H at an interstitial site in amorphous Ga-Zn oxide (Ga:Zn = 1:5 at. ratio) by HSE06 (relaxed in HSE06) (remark: a learned potential made the glass; not checked against measurements; the RPA puts such levels lower in energy) => std. dev. over samples of the (+1/-1) CTL (lowest-energy site per charge state, hydride sites only at charge -1) 0.14 eV
H at an interstitial site in amorphous In-Ge oxide (In:Ge = 5:1 at. ratio) by r2SCAN (remark: a learned potential made the glass; not checked against measurements; the RPA puts such levels lower in energy; some of its traps are shallow in r2SCAN, and may ionise in a larger cell) => standard deviation over samples of the +1/-1 occupancy level, each charge at its most stable site 0.15 eV